Calculations on GaAlB2As4 (Amm2) with DFT (LDA) yield a bulk elastic modulus of 102 GPa.
With GFN1-xTB (tight binding), we obtain for InAlGaP₃ (Cc, monoclinic) a bulk elastic modulus of 72 GPa.
With PET-OMAD-S (machine-learned potential), we obtain for wurtzite MgTe (P6₃mc, hexagonal) a bulk elastic modulus of 36 GPa.
With SevenNet-l3i5 (machine-learned potential), we obtain for Hg₄Zn₂SeTe₅ (Cm, monoclinic) a bulk elastic modulus of 36 GPa.
With PET-OMat-S (machine-learned potential), we obtain for MgCdSnS3 (P3m1) a bulk elastic modulus of 64 GPa.
With MACE-MPA-0 (machine-learned potential), we obtain for cubic perovskite BaSiO₃ a bulk elastic modulus of 180 GPa.
With EAM (force field), we obtain for ZrTiTa₂Mo₆ (Amm2, orthorhombic) a bulk elastic modulus of 216 GPa.
With DFT (r2SCAN), we obtain for Mg3NbN3 (Cmcm) a bulk elastic modulus of 108 GPa.
Calculations on InScCu2O2Te2 (P4mm) with DFT (PBEsol) yield a bulk elastic modulus of 62 GPa.
Calculations on ZrGe₂O₆ (P3̄1m, trigonal) with DFT (PBEsol) yield a bulk elastic modulus of 225 GPa.
Calculations on MnFe₂Pt (R3̄m, rhombohedral) with DFT (PBEsol) (remark: not the ground state) yield a bulk elastic modulus of 179 GPa.
Calculations on Ti3VC2N2 (R-3m) with PET-OMat-S (machine-learned potential) yield a bulk elastic modulus of 258 GPa.
Calculations on ScNi₂P₂ (P3̄m1, trigonal) with DFT (PBEsol) yield a bulk elastic modulus of 144 GPa.
With DFT (PBEsol), we obtain for CaLa2Au (R-3m) a bulk elastic modulus of 22 GPa.
With DFT (PBEsol), we obtain for chalcopyrite BeSnAs₂ (I4̄2d, tetragonal) a bulk elastic modulus of 67 GPa.
Calculations on YZrBi (I4/mmm, tetragonal) with DFT (PBEsol) yield a bulk elastic modulus of 80 GPa.